According to r2SCAN + spin-orbit coupling, Mn5Sb4 (P-6m2, #187) has a magnetic anisotropy constant of 1.55 MJ/m³, a magnetic anisotropy energy of 0.36 meV per magnetic atom, a magnetic anisotropy field of 3.4 T, a magnetic hardness parameter of 1.23, a bound on the energy product of 258 kJ/m³ and a spin magnetisation of 1.14 T.
At the r2SCAN+U+rVV10 level, Al2VBr8 (C2/m, #12) shows a volume of 30 Å³/atom.